- TaWB2 [C2/m], (112) surface: r2SCAN adsorption energy of the undissociated N2 molecule with the r²SCAN meta-GGA -0.76 eV